{"formula": "calcium carbide", "sg": "No. 2", "case": "initialized in form 2 of P-1", "xc": "r²SCAN", "remark": "doubtful: it includes the strain energy of another functional's geometry", "energy relative to the I4/mmm structure [meV/atom]": 3.79}
{"formula": "gallium selenide", "sg": "No. 194", "xc": "PET-OMat-S (machine-learned potential)", "energy relative to the I4/mmm structure [meV/atom]": 50.12}
{"formula": "TiNi3", "sg": "R-3m", "xc": "revTPSS", "remark": "doubtful: it includes the strain energy of another functional's geometry", "energy relative to the I4/mmm structure [meV/atom]": -60.85}